Simulation summary

VW$_3$N$_5$ [Cm, no. 8], constrained to the Nb$_3$VN$_5$ lattice | LDA | calculated VBM–CBM gap: 0.00 eV
Ca6MoWO12 [R-3], +3% uniaxial strain along [11-20], other dimensions held | r²SCAN0 | calculated VBM–CBM gap: 5.08 eV
SrGe2I6 [C2/m], +2% biaxial strain in the (001) plane, other dimensions held | LDA | calculated VBM–CBM gap: 2.13 eV
tetragonal SrZrO$_3$ [I4/mcm, no. 140] | BLYP | calculated VBM–CBM gap: 3.50 eV
cubic CaSiO3 perovskite [Pm-3m], at 9 GPa | AM05 | calculated VBM–CBM gap: 4.49 eV
CrVO4-type InVO$_4$, (001) biaxial strain, ε$_∥$ = +3%, ε$_⊥$ = 0 | PBEsol | calculated VBM–CBM gap: 2.89 eV
SnHf$_2$SSe$_5$ [Cm, no. 8] | MS-PBEl | calculated VBM–CBM gap: 0.58 eV
CdHg$_3$S$_2$TeSe [Amm2, no. 38] | r²SCAN | calculated VBM–CBM gap: 0.00 eV
Sn$_2$Ge$_3$SSe$_4$ [R3m, no. 160], (10$\bar{1}$0) biaxial strain, ε$_∥$ = +2.4%, ε$_⊥$ = 0 | r²SCAN | calculated VBM–CBM gap: 0.44 eV
PbCdSn2Se4 [P2] | HSE06 | calculated VBM–CBM gap: 0.00 eV
chalcopyrite-type ZnSnP$_2$, biaxially strained by +1% in the (110) plane | HSE06 | calculated VBM–CBM gap: 1.57 eV; vs experiment: unstrained ZnSnP2 (chalcopyrite, I-42d): band gap 1.45 eV
PNO$_2$F$_6$ [C2/m, no. 12], under 1 GPa pressure | HSE06+D3 | calculated VBM–CBM gap: 5.84 eV
Mg2Y2Rh4SnSi3 [C2/m] | HSE06 | calculated VBM–CBM gap: 0.00 eV
NbCr$_6$Mo [P4/mmm, no. 123] | AM05 | calculated VBM–CBM gap: 0.00 eV
C$_6$H$_{12}$As$_2$O$_8$ [P$\bar{1}$, no. 2] | LDA | calculated VBM–CBM gap: 1.84 eV
C$_7$H$_3$ClN$_2$O$_2$ [P$\bar{1}$, no. 2], under 4.5 GPa pressure | GW (G0W0@HSE06) | calculated VBM–CBM gap: 5.22 eV
Ba$_4$AsO$_6$ [R$\bar{3}$c, no. 167] | HSE12s+SOC | calculated VBM–CBM gap: 0.00 eV
Li2SiS3 [Cmc21] | DD-r²SCANH | calculated VBM–CBM gap: 5.02 eV
As2S2Se [R3m], +1% biaxial strain in the (0001) plane, other dimensions held | LAK | calculated VBM–CBM gap: 0.99 eV; vs experiment: unstrained As2S2Se (amorphous): optical gap 1.79 eV (298 K, photon energy where absorption coefficient is about 8 cm-1, optical transmission)
Co$_4$Si [I4/m, no. 87], opposite spins on successive (001) layers | WC | calculated VBM–CBM gap: 0.00 eV
NiAu2Sn4 [R-3m], on the lattice of PdAu2Sn4 | PBEsol+DMFT | calculated VBM–CBM gap: 0.00 eV
Al$_3$B$_3$N$_3$SbP$_2$ [P31m, no. 157], biaxially strained by -0.75% in the (0001) plane | DD-r²SCANH | calculated VBM–CBM gap: 1.49 eV
W$_3$Se$_2$Te$_4$ [P3m1, no. 156], under uniaxial strain of +1.6% in the [1$\bar{1}$00] direction, other dimensions fixed | rev-vdW-DF2 | calculated VBM–CBM gap: 0.38 eV
NbWGe [P4/nmm, no. 129], constrained to the ZrWGe lattice | PBEsol | calculated VBM–CBM gap: 0.00 eV